Within DFT (r2SCAN), CuGeAsS (space group Pca21, No. 29) is found to have a theoretical density of 5.03 g cm⁻³, a formation energy ΔE_cp relative to the most competing phases of 21 meV atom⁻¹ and a cohesive energy per atom of 3.64 eV/atom.
Within DFT (r2SCAN), RbAu3Ga2 (space group Pnma, No. 62) is found to have a theoretical density of 10.17 g cm⁻³, a formation energy ΔE_cp relative to the most competing phases of -22 meV atom⁻¹, a cohesive energy per atom of 3.14 eV/atom and a total DOS at the Fermi energy of 0.28 per eV per atom.
ikunolite (Bi4S3) was studied in r2SCAN+rVV10, where its theoretical density equals 7.76 g cm⁻³, its formation energy ΔE_cp relative to the most competing phases equals 42 meV atom⁻¹, its cohesive energy per atom equals 3.06 eV/atom and its total DOS at the Fermi energy equals 0.12 per eV per atom. Experiment gives Bi4S3 (R-3m) a density of 7.97 g/cm³ (ikunolite).
BaBe(PO4)F (space group Cc, No. 9) was studied in DFT (r2SCAN), where its theoretical density equals 4.34 g cm⁻³, its formation energy ΔE_cp relative to the most competing phases equals -19 meV atom⁻¹ and its cohesive energy per atom equals 5.86 eV/atom. As measured, BaBe(PO4)F (babefphite) has a density of 4.31 g/cm³.
YbAgGe (space group P-62m, No. 189) was studied in DFT (r2SCAN), where its theoretical density equals 9.49 g cm⁻³, its formation energy ΔE_cp relative to the most competing phases equals -18 meV atom⁻¹, its cohesive energy per atom equals 3.49 eV/atom and its total DOS at the Fermi energy equals 1.73 per eV per atom. Experiment gives it a density of 9.801 g/cm³ (ZrNiAl type, single crystal, 298 K, from room-temperature lattice constants).
Within DFT (r2SCAN), Na5NbO5 (space group C2/c) is found to have a theoretical density of 3.13 g cm⁻³, a formation energy ΔE_cp relative to the most competing phases of -3 meV atom⁻¹ and a cohesive energy per atom of 4.51 eV/atom.
Li2Cd2O3 (space group C2/m) was studied in DFT (r2SCAN), where its theoretical density equals 5.77 g cm⁻³, its formation energy ΔE_cp relative to the most competing phases equals 55 meV atom⁻¹ and its cohesive energy per atom equals 3.49 eV/atom.
Within DFT (r2SCAN), CaPd2Au3 (space group Cmmm) is found to have a theoretical density of 13.21 g cm⁻³, a formation energy ΔE_cp relative to the most competing phases of 61 meV atom⁻¹, a cohesive energy per atom of 3.85 eV/atom and a total DOS at the Fermi energy of 0.31 per eV per atom.
α-lithium oxide was studied in DFT (r2SCAN), where its theoretical density equals 2.06 g cm⁻³, its formation energy ΔE_cp relative to the most competing phases equals -734 meV atom⁻¹ and its cohesive energy per atom equals 3.97 eV/atom. In the lab, Li2O (Fm-3m) shows a density of 2.013 g/cm³ (given as specific gravity) and a cohesive energy of 4.0355 eV per atom (cubic, 0 K).
Mg2Si3O8 (space group C2/m) was studied in r2SCAN+rVV10, where its theoretical density equals 3.72 g cm⁻³, its formation energy ΔE_cp relative to the most competing phases equals 108 meV atom⁻¹ and its cohesive energy per atom equals 6.14 eV/atom.
Within r2SCAN+rVV10, Sr2AlSbO6 (space group I4/m, No. 87) is found to have a theoretical density of 5.99 g cm⁻³, a formation energy ΔE_cp relative to the most competing phases of -53 meV atom⁻¹ and a cohesive energy per atom of 5.62 eV/atom.
In3Se2S2 (space group C2/m, No. 12) was studied in r2SCAN+rVV10, where its theoretical density equals 5.71 g cm⁻³, its formation energy ΔE_cp relative to the most competing phases equals 33 meV atom⁻¹, its cohesive energy per atom equals 3.45 eV/atom and its total DOS at the Fermi energy equals 0.17 per eV per atom.